- GaBrCl (space group C2/m, No. 12): r²SCAN+rVV10 elastic stiffness constant C44 12.2 GPa, elastic stiffness constant C55 13.8 GPa, elastic stiffness constant C66 5.2 GPa, elastic stiffness constant C15 -2.2 GPa, elastic stiffness constant C25 -2.6 GPa, elastic stiffness constant C35 -1.3 GPa
- K3ReO2(CN)4 (space group P-1, No. 2): r2SCAN elastic stiffness constant C11 31.7 GPa, elastic stiffness constant C12 18.9 GPa, elastic stiffness constant C13 12.6 GPa, elastic stiffness constant C22 39.8 GPa, elastic stiffness constant C23 20.0 GPa, elastic stiffness constant C33 32.4 GPa
- In2Ti2O7 (space group C2/m, No. 12): r2SCAN elastic stiffness constant C11 265 GPa, elastic stiffness constant C12 121 GPa, elastic stiffness constant C13 109 GPa, elastic stiffness constant C22 168 GPa, elastic stiffness constant C23 110 GPa, elastic stiffness constant C33 204 GPa
- Ca2NiZn2 (space group C2/m, No. 12): r2SCAN elastic stiffness constant C44 23.0 GPa, elastic stiffness constant C55 18.0 GPa, elastic stiffness constant C66 19.8 GPa, elastic stiffness constant C15 -1.2 GPa, elastic stiffness constant C25 6.5 GPa, elastic stiffness constant C35 -5.2 GPa